[r2SCAN-D4//ωB97X-D3(BJ)] gas-phase dissociative electron attachment e⁻ + SiMe3(dmp) → SiMe2(dmp)⁻ + CH3, dmp: 3-dimethylaminopropyl (remark: not checked against measurements): thermochemical threshold energy at 0 K = 2.82 eV
[PBE0-D3(BJ)//ωB97X-D3(BJ)] the gas-phase ion-pair formation e⁻ + WF3Cl2 → WF3Cl⁺ + Cl⁻ + e⁻ (remark: not checked against measurements): thermochemical threshold energy at 0 K = 8.38 eV
[CCSD(T)//ωB97X-D3(BJ)] gas-phase ion-pair formation e⁻ + ZnEtBr → ZnEt⁺ + Br⁻ + e⁻ (remark: not checked against measurements): thermochemical threshold energy at 0 K = 7.84 eV
[PBE0-D3(BJ)//ωB97X-D3(BJ)] gas-phase dissociative electron attachment e⁻ + ZrCp(NH2)2 → ZrCp(NH2) + NH2⁻ (remark: not checked against measurements): thermochemical threshold energy at 0 K = 3.66 eV
[B2GP-PLYP-D3(BJ)//ωB97X-D3(BJ)] the gas-phase ion-pair formation e⁻ + AlCpH2 → AlH2⁺ + Cp⁻ + e⁻ (remark: not checked against measurements): thermochemical threshold energy at 0 K = 8.60 eV
[B2GP-PLYP-D3(BJ)//ωB97X-D3(BJ)] ZrCl4⁻ formation from gaseous ZrCl4(PH3) by electron-induced dipolar dissociation with loss of PH3⁺ (remark: not checked against measurements): thermochemical threshold energy at 0 K = 8.67 eV
[r2SCAN-D4//ωB97X-D3(BJ)] the gas-phase dissociative ionization e⁻ + Bi(SH) → Bi⁺ + SH + 2 e⁻ (remark: not checked against measurements; an atom's spin-orbit lowering may be too small): thermochemical threshold energy at 0 K = 9.79 eV
[PBE0-D3(BJ)//ωB97X-D3(BJ)] gas-phase ion-pair formation e⁻ + MoCl4(NEtMe) → MoCl3(NEtMe)⁺ + Cl⁻ + e⁻ (remark: not checked against measurements): thermochemical threshold energy at 0 K = 6.20 eV
[r2SCAN-D4//ωB97X-D3(BJ)] fragmentation of gaseous TaF(NH2) into TaF and NH2⁻ upon electron capture (remark: not checked against measurements; a ground state's spin is unsure): thermochemical threshold energy at 0 K = 4.21 eV
[ωB97M-V//ωB97X-D3(BJ)] GaH3⁻ formation from gaseous GaH3(CO) by electron-induced dipolar dissociation with loss of CO⁺ (remark: not checked against measurements): thermochemical threshold energy at 0 K = 14.24 eV
[ωB97M-V//ωB97X-D3(BJ)] the gas-phase dissociative ionization e⁻ + AcOH → HOCO + CH3⁺ + 2 e⁻, parent molecule: acetic acid: thermochemical threshold energy at 0 K = 13.83 eV
[ωB97M-V//ωB97X-D3(BJ)] gas-phase negative ion formation via e⁻ + TiOCl2 → TiOCl⁻ + Cl (remark: not checked against measurements): thermochemical threshold energy at 0 K = 2.98 eV
[ωB97M-V//ωB97X-D3(BJ)] NiF⁺ formation from gas-phase NiOF (e⁻ + NiOF → NiF⁺ + O + 2e⁻) (remark: not checked against measurements; unsure, as CCSD(T) disagrees): thermochemical threshold energy at 0 K = 12.89 eV
[PBE0-D3(BJ)//ωB97X-D3(BJ)] gas-phase dissociative electron attachment e⁻ + SiCl(NMe2) → SiCl⁻ + NMe2 (remark: not checked against measurements): thermochemical threshold energy at 0 K = 2.60 eV
[PBE0-D3(BJ)//ωB97X-D3(BJ)] gas-phase dissociative ionization e⁻ + SiF2(NMe2) → SiF2 + NMe2⁺ + 2 e⁻ (remark: not checked against measurements; a ground state's spin is unsure; the ion is taken intact, though it has a lower isomer): thermochemical threshold energy at 0 K = 10.80 eV
[ωB97M-V//ωB97X-D3(BJ)] electron-induced dipolar dissociation of gaseous CFI into I⁻ and CF⁺ (remark: not checked against measurements): thermochemical threshold energy at 0 K = 8.03 eV
[B2GP-PLYP-D3(BJ)//ωB97X-D3(BJ)] the gas-phase dissociative electron attachment e⁻ + GeCl3(NCO) → GeCl3⁻ + NCO (remark: not checked against measurements): thermochemical threshold energy at 0 K = 0.23 eV
[B2GP-PLYP-D3(BJ)//ωB97X-D3(BJ)] gas-phase dissociative ionization e⁻ + ZrCpBr3 → ZrBr3 + Cp⁺ + 2 e⁻ (remark: not checked against measurements): thermochemical threshold energy at 0 K = 12.68 eV
[B2GP-PLYP-D3(BJ)//ωB97X-D3(BJ)] dissociative ionization of gaseous In(SH)2 by electron impact to give In(SH) + SH⁺ + 2 e⁻ (remark: not checked against measurements): thermochemical threshold energy at 0 K = 11.62 eV
[PBE0-D3(BJ)//ωB97X-D3(BJ)] gas-phase dissociative ionization e⁻ + Rh(acac)(C2H4)2 → Rh(acac)(C2H4) + C2H4⁺ + 2 e⁻, acac: acetylacetonato (remark: not checked against measurements): thermochemical threshold energy at 0 K = 11.98 eV
[r2SCAN-D4//ωB97X-D3(BJ)] gas-phase DEA channel FeO(OH)2 + e⁻ → FeO(OH)⁻ + OH (remark: not checked against measurements; the double hybrid and the other functionals disagree): thermochemical threshold energy at 0 K = 1.48 eV
[r2SCAN-D4//ωB97X-D3(BJ)] process ZrHCl2(g) + e⁻ → ZrHCl(g) + Cl⁺(g) + 2e⁻ (remark: not checked against measurements): thermochemical threshold energy at 0 K = 18.35 eV
[B2GP-PLYP-D3(BJ)//ωB97X-D3(BJ)] the gas-phase ion-pair formation e⁻ + ReO2Me → ReO2⁻ + CH3⁺ + e⁻ (remark: not checked against measurements): thermochemical threshold energy at 0 K = 10.86 eV
[B2GP-PLYP-D3(BJ)//ωB97X-D3(BJ)] electron-induced fragmentation of a free As(OH) molecule into a singly charged arsenic cation, neutral OH and 2 outgoing electrons (remark: not checked against measurements; an atom's spin-orbit lowering may be too small): thermochemical threshold energy at 0 K = 12.88 eV
[PBE0-D3(BJ)//ωB97X-D3(BJ)] gas-phase dissociative ionization e⁻ + FeCpH(CO) → FeCp(CO)⁺ + H + 2 e⁻ (remark: not checked against measurements; a ground state's spin is unsure): thermochemical threshold energy at 0 K = 9.16 eV
[B2GP-PLYP-D3(BJ)//ωB97X-D3(BJ)] dissociative ionization of gaseous YBr2(NH2) by electron impact to give YBr2 + NH2⁺ + 2 e⁻ (remark: not checked against measurements): thermochemical threshold energy at 0 K = 15.33 eV
[r2SCAN-D4//ωB97X-D3(BJ)] the gas-phase dissociative ionization e⁻ + RuF(CO) → RuF⁺ + CO + 2 e⁻ (remark: not checked against measurements): thermochemical threshold energy at 0 K = 10.62 eV
[r2SCAN-D4//ωB97X-D3(BJ)] gas-phase DEA reaction MoI5 + e⁻ → MoI4 + I⁻ (remark: not checked against measurements): thermochemical threshold energy at 0 K = -2.30 eV
[PBE0-D3(BJ)//ωB97X-D3(BJ)] gas-phase dissociative ionization e⁻ + Ti(OEt)2 → Ti(OEt)⁺ + OEt + 2 e⁻ (remark: not checked against measurements; a structure keeps a stray imaginary mode): thermochemical threshold energy at 0 K = 10.76 eV
[r2SCAN-D4//ωB97X-D3(BJ)] gas-phase dissociative ionization e⁻ + Fe(CO)4(CNMe) → Fe(CO)4 + CNMe⁺ + 2 e⁻, CNMe: methyl isocyanide (remark: the double hybrid and the other functionals disagree; a ground state's spin is unsure): thermochemical threshold energy at 0 K = 13.13 eV
[B2GP-PLYP-D3(BJ)//ωB97X-D3(BJ)] gas-phase dissociative ionization e⁻ + ZnMe2(thf) → ZnMe(thf)⁺ + CH3 + 2 e⁻, thf: tetrahydrofuran (remark: not checked against measurements): thermochemical threshold energy at 0 K = 7.94 eV
[PBE0-D3(BJ)//ωB97X-D3(BJ)] SiFClBr⁺ formation from gas-phase SiFCl2Br (e⁻ + SiFCl2Br → SiFClBr⁺ + Cl + 2e⁻) (remark: not checked against measurements): thermochemical threshold energy at 0 K = 12.75 eV